DFT results

Formula, Space group, Functional, Remark, Result
FrCeAuS₃, Cmcm, r2SCAN+rVV10, -, hole mass (along a) 0.79 m_e; hole mass (along c) 2.8 m_e; hole mass (along b) 6.7 m_e
CoSbS₃, Pnma, r²SCAN, -, mean Bader charge (Co) 0.82 e; mean Bader charge (Sb) 1.24 e; mean Bader charge (S) -0.69 e
Tl₂AgICl₄, P2/m, r2SCAN+rVV10, -, hole mass (at 10° from c) 1.2 m_e; hole mass (at 10° from the normal to the bc plane) 2.1 m_e; hole mass (along b) 2.5 m_e
TaFeCoZn, F4̄3m, r²SCAN, -, "sizes of spin moments (with spin-orbit coupling, Fe) 1.96 μB; sizes of spin moments (with spin-orbit coupling, Co) 1.33 μB"
V2ZnAl, P4/mmm, r²SCAN, elastically unstable, elastic constant (C11) 107 GPa; elastic constant (C12) 153 GPa; elastic constant (C13) 83.0 GPa; elastic constant (C33) 233 GPa; elastic constant (C44) 125 GPa; elastic constant (C66) 119 GPa
Y₄SnBiN, Cmcm, r2SCAN+rVV10, -, "electrons per atom (filled shells, Y 4d) 1.9; band centre from the Fermi level (filled shells, Y 4d) -2.59 eV; electrons per atom (filled shells, Sn 5s) 1.3; band centre from the Fermi level (filled shells, Sn 5s) -7.76 eV; electrons per atom (filled shells, Sn 5p) 3.3; band centre from the Fermi level (filled shells, Sn 5p) -2.25 eV"
MgHfZn2, P4/mmm, r²SCAN, -, permittivity at 633 nm (ε1) -0.62; permittivity at 633 nm (ε2) 16
BaSrRuO₄, I4mm, r²SCAN, -, interband ε2 (0.5 eV) 0.31; interband ε2 (0.75 eV) 0.09; interband ε2 (1 eV) 0.09; interband ε2 (1.25 eV) 0.06; interband ε2 (1.5 eV) 0.06; interband ε2 (2 eV) 0.58
LaBi₂RuO₈, Cmmm, r²SCAN, -, mean Bader charge (La) 2.21 e; mean Bader charge (Bi) 2.04 e; mean Bader charge (Ru) 2.29 e; mean Bader charge (O) -1.07 e
Ru2NbSn, I4/mmm, r²SCAN, -, plasma frequency 4.01 eV; rms Fermi velocity 4.87 ×10⁵ m/s; resistivity times mean free path 15.1 ×10⁻¹⁶ Ω m²; lowest plasma frequency 2.08 eV; highest plasma frequency 6.28 eV; resistivity times mean free path along best axis 6.14 ×10⁻¹⁶ Ω m²
YAu₄Sn₂, R3̄m, r²SCAN, -, interband ε2 (0.5 eV) 116; interband ε2 (0.75 eV) 81; interband ε2 (1 eV) 43; interband ε2 (1.25 eV) 29; interband ε2 (1.5 eV) 20; interband ε2 (2 eV) 10
Ta₆NbRu, I4/mmm, r²SCAN, -, states at the Fermi level per eV per atom of its element (Ta 5d) 0.71; states at the Fermi level per eV per atom of its element (Nb 4d) 1.13; states at the Fermi level per eV per atom of its element (Ru 4d) 0.35
RbTl₄Br₂Cl₃, Immm, r2SCAN+rVV10, -, nearest neighbours (Tl–Cl) 3.19 Å; nearest neighbours (Rb–Cl) 3.24 Å; nearest neighbours (Tl–Br) 3.25 Å
Li5FeBr8, Cmmm, HSE, -, computed least direct gap 2.65 eV
Ra₂CuHgO₄, P4/mmm, r2SCAN+U, -, formation energy -1.79 eV per atom
rock-salt YTe, Fm-3m, r2SCAN+rVV10, -, mean Bader basin volume (Y) 17.3 Å³; mean Bader basin volume (Te) 40.5 Å³
BiRhTeO6, P-31c, r²SCAN, -, hole mass (in the ab plane) 2.7 m_e; hole mass (along c) 1.3 m_e
Ca₂PmTaO₆, Pc, r²SCAN, -, formation energy -3.44 eV per atom
ordered Hg₀.₅Cd₀.₅Se, R3m, GW (G0W0@HSE06), -, computed band gap 0.75 eV
MgTa4Rh5, P4/mmm, r²SCAN, -, permittivity at 633 nm (ε1) 1.9; permittivity at 633 nm (ε2) 27
Rb₂WBr₄F₂, C2/m, r2SCAN+U+rVV10, -, computed least direct gap 1.94 eV; computed band gap with spin-orbit coupling 1.83 eV
Hf₂NbMn₈Al, P3m1, r²SCAN, -, quadrupole coupling size (Al) 3.16 MHz; highest NQR line (Al) 0.841 MHz
Mg₂HfNi₉, R3̄m, r²SCAN, -, mean Bader charge (Mg) 1.60 e; mean Bader charge (Hf) 1.79 e; mean Bader charge (Ni) -0.55 e
ThCr₄Al₈, I4/mmm, r²SCAN, -, field gradient Vzz (Th) 24.0 ×10²¹ V/m²; field gradient's asymmetry (Th) 0.00; quadrupole coupling size (Th) 1801 MHz; highest NQR line (Th) 540 MHz; field gradient Vzz (Cr) -2.70 ×10²¹ V/m²; field gradient's asymmetry (Cr) 0.63
Fe3RhPd2, Cmmm, r²SCAN, -, states at the Fermi level 0.77 per eV per atom
YBiFe₂O₆, R3, r2SCAN+U, -, elastic constant (C11) 286 GPa; elastic constant (C12) 147 GPa; elastic constant (C13) 80.2 GPa; elastic constant (C33) 169 GPa; elastic constant (C44) 64.4 GPa; elastic constant (C14) 8.1 GPa
Pb₂Cu(PO₄)₂, C2/m, HSE, -, computed band gap 4.02 eV
SrFe₂Rh₃, P6/mmm, r²SCAN, -, volume 17.2 Å³ per atom
YIr4In, F-43m, r²SCAN, -, mean Bader charge (Y) 1.76 e; mean Bader charge (Ir) -0.65 e; mean Bader charge (In) 0.82 e
BiGaAl₂O₆, C2/c, r2SCAN shifted to the HSE06 gap, -, refractive index at long wavelengths 1.94; electronic permittivity 3.76; refractive index at 589 nm 1.99; birefringence at long wavelengths 0.099; birefringence at 589 nm 0.095; Abbe number 26
MgRuIn4, I4/mcm, r²SCAN, -, permittivity at 633 nm (ε1) 1.5; permittivity at 633 nm (ε2) 18
BaGa₂Te₄, P4/nbm, r2SCAN+rVV10, -, mean Bader basin volume (Ba) 29.0 Å³; mean Bader basin volume (Ga) 16.9 Å³; mean Bader basin volume (Te) 44.0 Å³